Computed values

rhombohedral Sn2Pd4YMg in R-3m, No. 166 by MACE-MPA-0 (machine-learned potential) (remark: without LO-TO splitting) => highest Γ-point phonon frequency 252 cm-1